Compound & Symmetry & System & Method & Remark & Result & experiment \\
\hline
NbTaGe & I4mm & - & PBEsol & - & enthalpy of formation -0.26 eV per atom & - \\
LaLuV2O8 & I-4m2 & +0.5% biaxial strain in the (001) plane & r²SCAN & - & static ε$_r$ 12.8 & - \\
ReK$_2$RbO$_4$ & I$\bar{4}$ & (001)-plane biaxial strain: -1.6% & LC-ωPBE & - & calculated VBM–CBM gap 9.10 eV & - \\
ZrCu$_2$As$_2$ & P$\bar{3}$m1 & - & r²SCAN & - & enthalpy of formation -0.58 eV per atom & - \\
trigonal BaSi$_2$ & - & 2 GPa & OFR2 & doubtful & Fermi velocity averaged over the Fermi surface 5.492 10⁵ m/s & - \\
ZrSn2O6 & P-31m & - & OFR2 & doubtful & m$_h$* (harmonic average over directions) 1.270 mₑ & - \\
Ca$_2$NH & R$\bar{3}$m & - & evGW@r2SCAN & - & calculated VBM–CBM gap 3.73 eV & - \\
Ga$_2$AlK$_3$O$_6$ & C2/m & - & CAM-B3LYP & - & volume per atom 11.8 Å³/atom & - \\
Zn$_3$HgCd$_2$O$_6$ & P3m1 & same cell size and shape as Mg$_2$HgZn$_3$O$_6$ & PBEsol & - & lowest zone-center optical phonon frequency (negative if imaginary) -47.54 cm⁻¹ & - \\
TaRb$_3$S$_2$Se$_2$ & Fmm2 & - & EV93 & - & m$_h$* (harmonic average over directions) 1.643 mₑ & - \\
β-SeO$_2$ & - & - & r2SCAN+D3(BJ) & - & cell length a 5.089 Å; b 4.498 Å; unit-cell parameter c 7.425 Å; mass per unit volume 4.337 g/cc; mean distance to the closest neighbouring atom 1.684 Å; distance from oxygen to the closest atom in its first coordination shell 1.623 Å & SeO2 (downeyite, P42/mbc): density = 4.161 g/cm³ (X-ray) \\
AuBa$_2$ & I4/mmm & - & HSE06 & - & enthalpy of formation -0.48 eV per atom & - \\
Y3AgAu2Cu3In3 & Imm2 & - & SOGGA & - & near-Fermi-level density of states (DOS, window half-width ≈ 0.4 eV) 0.371 states/eV per atom; YAgCuIn–YAuCuIn mixing energy (F$\bar{4}$3m endmembers as reference) -0.254 meV atom⁻¹ & - \\
InZnNbHf & P4mm & - & r²SCAN & - & volume per atom 18.5 Å³/atom & - \\
ZnHgCdTe$_3$ & Imm2 & - & LDA & - & m$_e$* 0.03 mₑ & - \\
InCuPtMg & F$\bar{4}$3m & - & PBEsol & - & near-Fermi-level density of states (DOS, window half-width ≈ 0.2 eV) 0.293 states/eV per atom; Fermi velocity averaged over the Fermi surface 11.30 10⁵ m/s; G$_H$ 29.63 GPa; modulus of elasticity (Hill average) 82.28 GPa; elastic stiffness coefficient c$_{11}$ 131.4 GPa; elastic stiffness coefficient c$_{12}$ 118.9 GPa & - \\
AlZn$_2$AuY$_4$ & R$\bar{3}$m & - & PBEsol & - & bulk modulus K 74 GPa & - \\
WCa$_2$SeO$_8$ & I$\bar{4}$ & - & PBEsol & - & G$_H$ 37.21 GPa; modulus of elasticity (Hill average) 97.61 GPa; max. Γ phonon freq. (computed cell) 907.1 cm⁻¹; CaWO$_4$–CaSeO$_4$ mixing energy (I41/a endmembers as reference) -3.297 meV atom⁻¹; Poisson's ratio (Voigt–Reuss–Hill average) 0.312; polycrystalline P-wave velocity 5.127 km/s & - \\
SnAu$_2$Cd & Fm$\bar{3}$m & - & vdW-DF-cx & - & enthalpy of formation -0.10 eV per atom & - \\
SiGeO$_4$ & Cc & (001)-plane biaxial strain: +1.6% & r2SCAN-L & - & volume per atom 15.8 Å³/atom & - \\
InAg$_5$ & P$\bar{6}$m2 & - & LDA & - & near-Fermi-level density of states (DOS, window half-width ≈ 0.2 eV) 0.263 states/eV per atom & - \\
SrAl2P2 & R-3m & - & r²SCAN & - & enthalpy of formation -0.86 eV per atom & - \\
Co$_3$Ni$_2$ & R$\bar{3}$m & - & PBEsol & - & near-Fermi-level density of states (DOS, window half-width ≈ 0.2 eV) 0.997 states/eV per atom; spin polarisation in the vicinity of the Fermi level -68.76 %; G$_H$ 122.9 GPa; modulus of elasticity (Hill average) 314.4 GPa; elastic stiffness coefficient c$_{11}$ 434.9 GPa; elastic stiffness coefficient c$_{12}$ 153.3 GPa & - \\
CaH$_2$ & Fm$\bar{3}$m & - & PBEsol & - & enthalpy of formation -0.58 eV per atom & CaH2 (Pnma): formation enthalpy = -186.2 kJ/mol (298 K) \\